[r2SCAN] monoclinic In5Ga2P4As3 in Cm, #8, neutral missing In atom (site 2 of 5), simulation box of 42 atoms: mean outward shift of the defect site's first shell of neighbours = -0.302 Å, largest shift of a host atom = 0.360 Å
[HSE06] Y3ScO6 in R-3, P substituting for O (site 2 of 2), 1 in 24: lattice constant a = 9.427 Å, lattice constant c = 11.17 Å, mean distance from the doped site to its 4 nearest neighbours = 2.740 Å, change in volume per atom = 1.748 %
[rMGGAC] tetragonal LaNiGe3 in I4mm, #107: density of states within about 0.2 eV of the Fermi level = 0.228 states/eV per atom
[PBEsol] rhombohedral Pd2CuIn4 in R-3m, #166: volume = 20.3 Å³/atom
[MACE-MPA-0 (machine-learned potential)] orthorhombic ScMoB2 in Amm2, #38: volume = 11.6 Å³/atom
[LDA] trigonal LuAuAl in P31m, #157, substitutional Y on the Lu site, 1/9 substitution (remark: doubtful: it includes the strain energy of another functional's geometry): substitution energy = -0.10 eV
[vdW-DF-C09] trigonal MgLaPt2Al2 in P-3m1, #164: density of states within about 0.4 eV of the Fermi level = 0.575 states/eV per atom
[MVS] monoclinic Mn2Ta2O7 in C2/m, #12, (010) slab, 8.9 Å thick film (remark: not the ground state): largest spin moment on one atom = 4.564 μB